First-principles data

* breakdown of CHCCC already adsorbed on ruthenium (0001) into CHC* and C2*: optB88-vdW//rev-vdW-DF2 (remark: not checked against measurements) ΔE_rxn (species adsorbed separately) -0.15 eV
* clean Mo(110) surface, reaction MoCl5 → MoCl4* + Cl* at a full inhibitor layer of aniline (bound by aniline → C6H6N* + ½ H2; 2.6 per nm²), less one molecule per cell,, lateral cell area: 1.54 nm²: r2SCAN+rVV10 (remark: not checked against measurements) reaction energy with the products still adsorbed, referenced to the separated reactants -6.49 eV